DFT results

With r2SCAN + SOC, we obtain for VFe4Al3 [P4/mmm, tetragonal] a magnetic anisotropy constant K of 0.52 MJ/m³ and a magnetic anisotropy energy (MAE) of 0.077 meV per magnetic atom.
Calculations on Ni5Ir2Ga [Fmmm, orthorhombic] with r2SCAN + SOC yield a magnetic anisotropy constant K of 5.73 MJ/m³, a magnetic anisotropy energy (MAE) of 0.49 meV per magnetic atom, an anisotropy field of 27 T, a dimensionless magnetic hardness (κ) of 4.99 and a theoretical maximum energy product of 58 kJ/m³.